[HSE06-D3(BJ)//r2SCAN+rVV10] trimethylsilylated amorphous SiO2 (2.1 OSi(CH3)3 nm⁻², 2.1 OH nm⁻²), etch step (*O)3Si(OH) + HF(g) + H2O(g) → (*O)3SiF + H2O(g) + H2O(g) (HF replacing OH, with H2O as the proton's relay), reacting Si initially has O nearest neighbors at 1.60, 1.61, 1.62 and 1.65 Å and loses its bond to the one at 1.62 Å, 1.45 nm² cell (remark: r2SCAN+rVV10 missed its lab check on barriers; one patch of a glass that a learned potential made; one site of one small amorphous model): activation energy Ea with respect to the adsorbed reactant state = 0.93 eV, transition state energy ETS referenced to the free reactants = -0.18 eV, reverse barrier from the adsorbed products = 0.89 eV, overall reaction barrier, taken as the greatest climb from any state to a later one on the energy profile including desorption = 1.12 eV